Calculated properties

We ran r2SCAN on HSE06 geometries on Sc on Al's site next to a vacancy of Al in wurtzite AlN in P63mc (charge -1, spin 1, about Cs symmetry, nucleus: Al with 4 N at 1.87 to 1.89 Å, 1.87 Å from the atom with the most spin, mean of 2 alike) and found that its quadrupole coupling constant C$_Q$(²⁷Al) is 2.94 MHz and its site spin magnetisation (Voronoi-cell integration) is -0.003 electrons. When the complex formed by substitutional Ga on the Al site and a vacancy on the Al sublattice (GaAl–VAl) in alpha-aluminum(III) oxide (charge -1, spin 1, about C1 symmetry, nucleus: Al with 6 O at 1.83 to 1.96 Å, 1.87 Å from the atom with the most spin) is calculated with DD-PBE0 on HSE06 geometries, the quadrupole coupling constant C$_Q$(²⁷Al) is -2.12 MHz and the site spin magnetisation (Voronoi-cell integration) is -0.007 electrons. We ran DD-PBE0 on HSE06 geometries on Al on Hf's site next to Zr on Hf's site in monoclinic HfO2 in P21/c (charge 0, spin 1/2, about C1 symmetry, nucleus: Al with 6 O at 1.85 to 2.12 Å, part of the defect, 2.12 Å from the atom with the most spin) (remark: a lower, rearranged state exists) and found that its quadrupole coupling constant C$_Q$(²⁷Al) is 6.48 MHz and its site spin magnetisation (Voronoi-cell integration) is -0.007 electrons. We ran r2SCAN on HSE06 geometries on Al on Hf's site next to F on O's site in HfZrO4 in Pc (polar orthorhombic phase, Hf and Zr in alternate (001) planes, charge +1, spin 1/2, on the O site with 2 Hf and 1 Zr at a mean 2.11 Å, about C1 symmetry, nucleus: Al with 5 O at 1.84 to 1.96 Å, part of the defect, 1.96 Å from the atom with the most spin) (remark: a lower, rearranged state exists; the sign means little, as η is near 1) and found that its quadrupole coupling constant C$_Q$(²⁷Al) is 3.90 MHz. We ran DD-PBE0 on HSE06 geometries on Al on Mg's site next to B on Mg's site in MgO in Fm-3m (charge +1, spin 1/2, about Cs symmetry, nucleus: Al with 6 O at 1.91 to 2.07 Å, part of the defect, 3.5 Å from the atom with the most spin) (remark: the sign means little, as η is near 1) and found that its quadrupole coupling constant C$_Q$(²⁷Al) is -2.34 MHz.